Calculated properties

compound  symmetry  case  method  remark  result  lab value
MgLiSn  F-43m  +1% axial strain in the [111] direction  LDA  -  volume 21.1 Å³ per atom  -
w-BN  P6_3mc  +2% axial strain in the [0001] direction  PBEsol  -  lattice constant a 2.540 Å; lattice constant c 4.289 Å; density 3.439 g/cm³; mean distance to the nearest neighbour 1.562 Å; shortest distance from N to its first shell of neighbours 1.562 Å; longest distance from N to its first shell of neighbours 1.607 Å  unstrained BN (wurtzite, P63mc): a = 2.553, c = 4.228 Å (XRD), density 3.48 g/cm³ (300 K)
CrSi2  P6_422  +2.4% axial strain in the [0001] direction  LDA  -  hole mass (harmonic mean over directions) 1.062 m_e; energy relative to the unstrained cell 7.555 meV/atom; uniaxial stress, positive in tension 8.688 GPa  unstrained CrSi2 (C40, P6222): hole mass 5 m_e (density-of-states, approximate)
Cd2Si2Sb3I3  Cm  -  LDA  -  volume 28.0 Å³ per atom  -
AlBNAs  P-6m2  -  PBE+D3(BJ)  -  lowest optical phonon at the zone centre (negative if imaginary) -131.4 cm⁻¹  -
Mg5Cd3S8  P-4  +0.5% axial strain in the [100] direction  HSE06@PBE  -  calculated band gap 3.47 eV  -
Hf3Ni3GeSi2  P-62m  12 GPa  PBEsol  -  lattice constant a 6.182 Å; lattice constant c 3.739 Å; density 11.28 g/cm³; mean distance to the nearest neighbour 2.453 Å; mean distance from the Hf site to its 15 nearest neighbours 2.880 Å  -
Hf4CN3  Cmmm  +0.75% axial strain in the [010] direction  PBEsol  -  lattice constant a 6.392 Å; lattice constant b 9.106 Å; lattice constant c 3.191 Å; density 13.73 g/cm³; mean distance to the nearest neighbour 2.254 Å; shortest distance from N to its first shell of neighbours 2.258 Å  -
Ti2Se3S3  -  nanosheet  r2SCANh  doubtful: the step to a band edge, which was taken from another method's bands, may not hold here  electron affinity 4.85 eV  -
Pb2SSe  -  nanosheet  r2SCAN  doubtful  electron effective mass 0.15 electron masses  -
half-Heusler TaFeSb  F-43m  -  PBE0  -  calculated smallest direct gap 3.184 eV  -
TaWNi6  P-6m2  -2.4% equibiaxial strain in (0001), other strain components zero  r2SCAN  -  mean distance to the nearest neighbour 2.442 Å; shortest distance from Ni to its first shell of neighbours 2.413 Å; longest distance from Ni to its first shell of neighbours 2.585 Å  -